DFT-r2SCAN gives Sn5Si (tin silicide) (Imm2, orthorhombic) a mass density of 5.30 g/cm³, a ΔE vs. competing phases of 68 meV per atom, a cohesive energy of 3.43 eV/atom and a N(EF) of 0.00 per eV per atom. DFT-r2SCAN predicts that TiIn2C (P4/nmm) has a mass density of 6.50 g/cm³, a cohesive energy of 4.75 eV/atom and a N(EF) of 0.27 per eV per atom.